Simulation summary

- GaN (gallium nitride), Hg incorporated on the Ga sublattice, charge state -1, free-carrier scattering neglected, defect concentration 1 × 10²⁰ cm⁻³, directionally averaged: HSE06 (partly with r2SCAN force constants) + T-matrix and Boltzmann transport (remark: the same calculation in r2SCAN missed its lab check on dopants that give free carriers; the defect's scattering is probably a little low; from a small supercell, whose images affect the defect strongly) κL (300 K, defect IFC perturbation only) 140 W m-1 K-1
- MgO (magnesium oxide), P incorporated on the O sublattice, q = -1, without phonon-carrier scattering: r2SCAN + T-matrix and Boltzmann transport (remark: this method missed its lab check on dopants that give free carriers; the defect's scattering is probably a little low) phonon thermal conductivity at 300 K and a defect density of 1 × 10¹⁷ cm⁻³ 53.7 W m-1 K-1, lattice thermal conductivity κL (300 K, 1e18 defects/cm³) 53.5 W m-1 K-1, κph (T = 300 K, n_def = 1 × 10¹⁹ cm⁻³) 50.9 W m-1 K-1, lattice heat conductivity for 1 × 10²⁰ defects per cubic centimetre at 300 K 38.3 W m-1 K-1, 300 K lattice thermal conductivity at a defect density of 1E21 cm-3 20.2 W m-1 K-1
- diamond-cubic Ge (Fd-3m), interstitial Si, charge +2, no free-carrier scattering: r2SCAN + T-matrix and Boltzmann transport (remark: this method missed its lab check on dopants that give free carriers) phonon thermal conductivity at 300 K and a defect density of 1 × 10¹⁷ cm⁻³ 60.3 W m-1 K-1, lattice thermal conductivity κL (300 K, 1e18 defects/cm³) 59.8 W m-1 K-1, κph (T = 300 K, n_def = 1 × 10¹⁹ cm⁻³) 55.9 W m-1 K-1, lattice heat conductivity for 1 × 10²⁰ defects per cubic centimetre at 300 K 41.2 W m-1 K-1, 300 K lattice thermal conductivity at a defect density of 1E21 cm-3 22.6 W m-1 K-1
- wurtzite beryllium oxide (P6₃mc), S incorporated on the O sublattice, charge state 0, defect concentration 1×10²⁰ cm⁻³, orientational average: PBEsol (partly with r2SCAN force constants) + T-matrix and Boltzmann transport (remark: the same calculation in r2SCAN missed its lab check) κph at 300 K for a 20 nm phonon-boundary scattering length 46.2 W m-1 K-1, κph at 300 K for a 100 nm phonon-boundary scattering length 104 W m-1 K-1, κph at 300 K for a 1000 nm phonon-boundary scattering length 173 W m-1 K-1
- bixbyite indium(III) oxide, Li interstitial, defects of charge +1 at 1 × 10²⁰ cm⁻³, no scattering by free electrons or holes: PBEsol (partly with r2SCAN force constants) + T-matrix and Boltzmann transport (remark: the same calculation in r2SCAN missed its lab check on dopants that give free carriers; the defect's scattering is probably a little low) κL (300 K, massless defect, IFC perturbation only) 12.0 W m-1 K-1
- ZnO (zinc oxide), La incorporated on the Zn sublattice, +1 charge state, excluding phonon scattering by free carriers, isotropic average: r2SCAN + T-matrix and Boltzmann transport (remark: this method missed its lab check on dopants that give free carriers; the defect's scattering is probably a little low) phonon thermal conductivity at 300 K and a defect density of 1 × 10¹⁷ cm⁻³ 48.0 W m-1 K-1, lattice thermal conductivity κL (300 K, 1e18 defects/cm³) 46.8 W m-1 K-1, κph (T = 300 K, n_def = 1 × 10¹⁹ cm⁻³) 40.7 W m-1 K-1, lattice heat conductivity for 1 × 10²⁰ defects per cubic centimetre at 300 K 25.9 W m-1 K-1, 300 K lattice thermal conductivity at a defect density of 1E21 cm-3 9.59 W m-1 K-1
- zinc-blende GeSi, Nb incorporated on the Si sublattice, ordered structure, charge state -1, 2 unpaired electrons, free-carrier scattering neglected, defect concentration 1 × 10²⁰ cm⁻³: HSE06 (partly with r2SCAN force constants) + T-matrix and Boltzmann transport (remark: the same calculation in r2SCAN missed its lab check on dopants that give free carriers; leaves out scattering by the defect's spin or reorientation; from a small supercell, whose images affect the defect strongly; the real, disordered material conducts heat much less well) κph at 300 K for a 20 nm phonon-boundary scattering length 7.41 W m-1 K-1, κph at 300 K for a 100 nm phonon-boundary scattering length 14.2 W m-1 K-1, κph at 300 K for a 1000 nm phonon-boundary scattering length 23.7 W m-1 K-1
- AlAs (aluminum arsenide), Sn incorporated on the As sublattice, defects of charge -1 at 1 × 10²⁰ cm⁻³, no scattering by free electrons or holes: r2SCAN + T-matrix and Boltzmann transport (remark: this method missed its lab check on dopants that give free carriers; the defect's scattering is probably a little low) κL (300 K, defect IFC perturbation only) 62.0 W m-1 K-1
- 3C-SiC (F-43m), Au on C's site, charge +3, no free-carrier scattering, 1e20 defects/cm³: PBEsol (partly with r2SCAN force constants) + T-matrix and Boltzmann transport (remark: the same calculation in r2SCAN missed its lab check on dopants that give free carriers; from a small supercell, whose images affect the defect strongly) lattice thermal conductivity at 300 K with defect scattering from the mass difference only 153 W m-1 K-1
- beta-gallium(III) oxide (C2/m), W incorporated on the Ga sublattice, 1×10²⁰ defects per cm³ on octahedral gallium sites, each of charge +3, ignoring scattering by free electrons and holes, mean over crystal directions: r2SCAN + T-matrix and Boltzmann transport (remark: this method missed its lab check on dopants that give free carriers; the defect's scattering is probably a little low; the change in the bonds probably reaches beyond the atoms calculated) κL (300 K, defect IFC perturbation only) 11.6 W m-1 K-1
- cubic boron arsenide, In incorporated on the B sublattice, neutral charge state: PBEsol (partly with r2SCAN force constants) + T-matrix and Boltzmann transport (remark: the same calculation in r2SCAN missed its lab check; from a small supercell, whose images affect the defect strongly) phonon thermal conductivity at 300 K and a defect density of 1 × 10¹⁷ cm⁻³ 1230 W m-1 K-1, lattice thermal conductivity κL (300 K, 1e18 defects/cm³) 1060 W m-1 K-1, κph (T = 300 K, n_def = 1 × 10¹⁹ cm⁻³) 505 W m-1 K-1, lattice heat conductivity for 1 × 10²⁰ defects per cubic centimetre at 300 K 134 W m-1 K-1, 300 K lattice thermal conductivity at a defect density of 1E21 cm-3 40.5 W m-1 K-1
- wurtzite AlN (P63mc), W on Al's site, charge +1, 2 unpaired electrons, no free-carrier scattering, 1e20 defects/cm³, averaged over directions: HSE06 (partly with r2SCAN force constants) + T-matrix and Boltzmann transport (remark: the same calculation in r2SCAN missed its lab check on dopants that give free carriers; leaves out scattering by the defect's spin or reorientation) lattice thermal conductivity at 300 K with defect scattering from the mass difference only 121 W m-1 K-1
- alpha-Al2O3 (R-3c), Sb on Al's site, neutral, 1e20 defects/cm³, averaged over directions: HSE06 (partly with r2SCAN force constants) + T-matrix and Boltzmann transport (remark: the same calculation in r2SCAN missed its lab check; may not be converged in the phonon mesh) lattice thermal conductivity at 300 K with defect scattering from the mass difference only 28.7 W m-1 K-1, κL (300 K, defect IFC perturbation only) 30.6 W m-1 K-1
- InP (indium phosphide), Ga incorporated on the In sublattice, charge state 0, 1×10²⁰ defects per cm³: PBEsol (partly with r2SCAN force constants) + T-matrix and Boltzmann transport (remark: the same calculation in r2SCAN missed its lab check) κph at 300 K for a 20 nm phonon-boundary scattering length 3.88 W m-1 K-1, κph at 300 K for a 100 nm phonon-boundary scattering length 9.04 W m-1 K-1, κph at 300 K for a 1000 nm phonon-boundary scattering length 19.9 W m-1 K-1
- rutile tin dioxide, Ga incorporated on the Sn sublattice, defects of charge -1 at 1 × 10²⁰ cm⁻³, no scattering by free electrons or holes: HSE06 (partly with r2SCAN force constants) + T-matrix and Boltzmann transport (remark: the same calculation in r2SCAN missed its lab check on dopants that give free carriers; the defect's scattering is probably a little low) lattice thermal conductivity perpendicular to the c axis at 300 K 37.7 W m-1 K-1, lattice thermal conductivity along the c axis at 300 K 56.2 W m-1 K-1
- m-zirconium dioxide, Zn incorporated on the Zr sublattice, charge state -2, free-carrier scattering neglected, defect concentration 1 × 10²⁰ cm⁻³, directionally averaged: HSE06 (partly with r2SCAN force constants) + T-matrix and Boltzmann transport (remark: the same calculation in r2SCAN missed its lab check on dopants that give free carriers; the defect's scattering is probably a little low; the host's anharmonic force constants fit less well than usual) κL (300 K, defect IFC perturbation only) 8.50 W m-1 K-1
- InAs (indium arsenide), O incorporated on the As sublattice, q = +1, without phonon-carrier scattering: HSE06 (partly with r2SCAN force constants) + T-matrix and Boltzmann transport (remark: the same calculation in r2SCAN missed its lab check on dopants that give free carriers; the defect's scattering is probably a little low) phonon thermal conductivity at 300 K and a defect density of 1 × 10¹⁷ cm⁻³ 27.0 W m-1 K-1, lattice thermal conductivity κL (300 K, 1e18 defects/cm³) 25.2 W m-1 K-1, κph (T = 300 K, n_def = 1 × 10¹⁹ cm⁻³) 18.9 W m-1 K-1, lattice heat conductivity for 1 × 10²⁰ defects per cubic centimetre at 300 K 9.85 W m-1 K-1, 300 K lattice thermal conductivity at a defect density of 1E21 cm-3 4.04 W m-1 K-1
- zinc-blende GaAs (F-43m), Ge on Ga's site, charge +1, no free-carrier scattering, 1e20 defects/cm³: HSE06 (partly with r2SCAN force constants) + T-matrix and Boltzmann transport (remark: the same calculation in r2SCAN missed its lab check on dopants that give free carriers; the defect's scattering is probably a little low) κL (300 K, defect IFC perturbation only) 43.3 W m-1 K-1
- GaP (gallium phosphide), Ta incorporated on the Ga sublattice, defect conc. 1E20/cm³, zero charge, 2 unpaired e⁻: PBEsol (partly with r2SCAN force constants) + T-matrix and Boltzmann transport (remark: the same calculation in r2SCAN missed its lab check; leaves out scattering by the defect's spin or reorientation; from a small supercell, whose images affect the defect strongly) lattice thermal conductivity at 300 K with defect scattering from the mass difference only 36.1 W m-1 K-1, κL (300 K, defect IFC perturbation only) 56.7 W m-1 K-1
- ZnInGaO4 (R3m), La on Zn's site, ordered model, charge +1, no free-carrier scattering, averaged over directions: HSE06 (partly with r2SCAN force constants) + T-matrix and Boltzmann transport (remark: the same calculation in r2SCAN missed its lab check on dopants that give free carriers; the defect's scattering is probably a little low; the real, disordered material conducts heat much less well) phonon thermal conductivity at 300 K and a defect density of 1 × 10¹⁷ cm⁻³ 25.3 W m-1 K-1, lattice thermal conductivity κL (300 K, 1e18 defects/cm³) 24.9 W m-1 K-1, κph (T = 300 K, n_def = 1 × 10¹⁹ cm⁻³) 22.2 W m-1 K-1, lattice heat conductivity for 1 × 10²⁰ defects per cubic centimetre at 300 K 15.2 W m-1 K-1, 300 K lattice thermal conductivity at a defect density of 1E21 cm-3 7.26 W m-1 K-1
- beta-silicon nitride (P6₃/m), P incorporated on the Si sublattice, 1×10²⁰ cm⁻³ defects in the -1 charge state, P displaced on relaxation into an interstitial–vacancy-like pair, without phonon–carrier scattering: r2SCAN + T-matrix and Boltzmann transport (remark: this method missed its lab check on dopants that give free carriers; the defect's scattering is probably a little low; this method makes the pure crystal's conductivity far too high) lattice thermal conductivity perpendicular to the c axis at 300 K 85.7 W m-1 K-1, lattice thermal conductivity along the c axis at 300 K 170 W m-1 K-1
- cubic diamond (carbon), Mn at a substitutional site, defects of charge -1 at 1 × 10²⁰ cm⁻³, no scattering by free electrons or holes: r2SCAN + T-matrix and Boltzmann transport (remark: this method missed its lab check on dopants that give free carriers) lattice thermal conductivity at 300 K with defect scattering from the mass difference only 680 W m-1 K-1, κL (300 K, defect IFC perturbation only) 988 W m-1 K-1
- zinc-blende aluminum phosphide, Be incorporated on the Al sublattice, defects of charge -1 at 1 × 10²⁰ cm⁻³, no scattering by free electrons or holes: HSE06 (partly with r2SCAN force constants) + T-matrix and Boltzmann transport (remark: the same calculation in r2SCAN missed its lab check on dopants that give free carriers; the defect's scattering is probably a little low) κph at 300 K for a 20 nm phonon-boundary scattering length 12.5 W m-1 K-1, κph at 300 K for a 100 nm phonon-boundary scattering length 28.7 W m-1 K-1, κph at 300 K for a 1000 nm phonon-boundary scattering length 56.1 W m-1 K-1